formula & case & method & remark & initial-state In 1s core-level binding energy shift relative to the In average in the defect-free film [eV] & In 1s binding energy shift in the initial-state approximation, relative to the same atom without the defect [eV] \\
\hline
amorphous In-Zn oxide (In:Zn = 5:1) & In atom (bonded to 5 O; 2.92 Å from the defect) at an O vacancy holding two H (charge 0; as two H on metals; the missing O was bonded to 3 In; nearest metals In at 1.8 Å, In at 2.2 Å, In at 2.3 Å, In at 3.1 Å and In at 3.3 Å) & r²SCAN & not checked against measurements; a learned potential made the glass; includes a lasting rearrangement of the glass; with the core hole its sign may differ & 0.25 & 0.21 \\
amorphous In-Ga-Zn-O (In:Ga:Zn = 3:1:1) & In atom (bonded to 4 O and 1 H; to 4 O without the defect; 1.76 Å from the defect) at interstitial H (charge -1; as H on metal; nearest metals Zn at 1.7 Å, In at 1.8 Å, Zn at 2.8 Å, Ga at 3.1 Å and In at 3.2 Å) & r²SCAN & not checked against measurements; a learned potential made the glass; usually not the lowest form at this charge; without the cell's charged background, about 0.2 eV higher per unit of positive charge; with the core hole its sign may differ & -0.22 & -0.27 \\
amorphous In-Ga-Zn-O (In:Ga:Zn = 1:1:4) & In atom (bonded to 5 O; 2.55 Å from the defect) at interstitial H (charge +1; as a hydroxyl; nearest metals Zn at 2.4 Å, In at 2.5 Å, Zn at 2.5 Å, In at 2.6 Å and Zn at 2.7 Å) & r²SCAN & not checked against measurements; a learned potential made the glass; includes a lasting rearrangement of the glass; without the cell's charged background, about 0.2 eV higher per unit of positive charge; with the core hole its sign may differ & -0.16 & 0.15 \\
amorphous In-Ga oxide (In:Ga = 3:1) & In atom (bonded to 5 O; to 6 O without the defect; 2.47 Å from the defect) at an O vacancy (charge 0; the missing O was bonded to 4 In; nearest metals In at 1.5 Å, In at 2.2 Å, In at 2.2 Å, In at 2.5 Å and In at 3.7 Å) & r²SCAN & not checked against measurements; a learned potential made the glass; with the core hole its sign may differ & 0.75 & 0.36 \\
amorphous In-Ga-Zn oxide (In:Ga:Zn = 10:1:1) & In atom (with a share of the trapped electrons; neighbours O at 2.16, 2.19, 2.22 and 2.28 Å; nearest metal In at 2.95 Å; 2.94 Å from the defect) at interstitial H (charge -1; as a hydroxyl; nearest metals In at 2.4 Å, In at 2.5 Å, In at 2.7 Å, In at 2.9 Å and Ga at 3.2 Å) & r²SCAN & not checked against measurements; a learned potential made the glass; it may ionize in a larger cell; metals trap two of the electrons, and in HSE06 such forms are almost never as stable as charge +1; includes a lasting rearrangement of the glass; without the cell's charged background, about 0.2 eV higher per unit of positive charge; with the core hole its sign may differ & 0.32 & 0.36 \\
amorphous In-Ga oxide (In:Ga = 1:2) & In atom (bonded to 6 O; 2.55 Å from the defect) at interstitial H (charge +1; as a hydroxyl; nearest metals Ga at 2.4 Å, Ga at 2.5 Å, In at 2.5 Å, Ga at 2.6 Å and In at 2.8 Å) & r²SCAN & not checked against measurements; a learned potential made the glass; without the cell's charged background, about 0.2 eV higher per unit of positive charge; with the core hole its sign may differ & 0.06 & 0.39 \\
indium zinc oxide (amorphous, 1 In per 1 Zn) & In atom (bonded to 6 O; 3.81 Å from the defect) at an O vacancy with one H 4.6 Å away (charge -1; as H on metal; the missing O was bonded to 3 In and 1 Zn; the metals nearest to the vacant site are In at 1.7 Å, In at 2.3 Å, In at 2.5 Å, In at 2.5 Å and Zn at 3.5 Å) & r²SCAN & not checked against measurements; a learned potential made the glass; it may ionize in a larger cell; metals trap two of the electrons, and in HSE06 such forms are almost never as stable as charge +1; without the cell's charged background, about 0.2 eV higher per unit of positive charge; with the core hole its sign may differ & -0.03 & 0.02 \\
amorphous InGaZnO4 generated with a cooling rate of 3 K/ps & In atom (bonded to 4 O and 1 H; to 5 O without the defect; 1.88 Å from the defect) at an O vacancy holding one H (charge +1; as H on metal; the missing O was bonded to 1 In, 1 Ga and 1 Zn; nearest metals Zn at 1.8 Å, In at 2.0 Å, Ga at 2.5 Å, Ga at 3.3 Å and In at 3.7 Å) & r²SCAN & not checked against measurements; a learned potential made the glass; without the cell's charged background, about 0.2 eV higher per unit of positive charge; with the core hole its sign may differ & 0.72 & 0.38 \\
amorphous In-Ga-Zn-O (In:Ga:Zn = 1:1:2) & In atom (bonded to 5 O; 3.01 Å from the defect) at interstitial H (charge -1; as H on metal; nearest metals Zn at 1.7 Å, Zn at 1.8 Å, Zn at 2.8 Å, Zn at 3.0 Å and In at 3.0 Å) & r²SCAN & not checked against measurements; a learned potential made the glass; usually not the lowest form at this charge; without the cell's charged background, about 0.2 eV higher per unit of positive charge; with the core hole its sign may differ & 0.12 & 0.04 \\
amorphous In-Ga-Zn-O (In:Ga:Zn = 3:2:1) & In atom (bonded to 6 O; 3.88 Å from the defect) at an O vacancy with one H 2.3 Å away (charge -1; as H on metal; the missing O was bonded to 2 In and 2 Ga; the metals nearest to the vacant site are In at 1.8 Å, Ga at 2.2 Å, In at 2.4 Å, Ga at 2.4 Å and In at 2.8 Å) & r²SCAN & not checked against measurements; a learned potential made the glass; metals trap two of the electrons, and in HSE06 such forms are almost never as stable as charge +1; without the cell's charged background, about 0.2 eV higher per unit of positive charge; with the core hole its sign may differ & -0.10 & 0.22 \\
indium gallium oxide (amorphous, 1 In per 5 Ga) & In atom (bonded to 7 O; to 6 O without the defect; 2.68 Å from the defect) at interstitial H (charge -1; as a hydroxyl; nearest metals Ga at 2.6 Å, In at 2.7 Å, Ga at 2.8 Å, Ga at 3.1 Å and Ga at 3.2 Å) & r²SCAN & not checked against measurements; a learned potential made the glass; metals trap two of the electrons, and in HSE06 such forms are almost never as stable as charge +1; includes a lasting rearrangement of the glass; without the cell's charged background, about 0.2 eV higher per unit of positive charge; with the core hole its sign may differ & -0.17 & 0.02 \\
amorphous In-Ga-Zn oxide (In:Ga:Zn = 5:1:3) & In atom (bonded to 5 O; to 6 O without the defect; 2.87 Å from the defect) at interstitial H (charge +1; as a hydroxyl; nearest metals Ga at 2.3 Å, In at 2.5 Å, Ga at 2.8 Å, In at 2.9 Å and Zn at 3.0 Å) & r²SCAN & not checked against measurements; a learned potential made the glass; includes a lasting rearrangement of the glass; without the cell's charged background, about 0.2 eV higher per unit of positive charge; with the core hole its sign may differ & -0.18 & -0.33 \\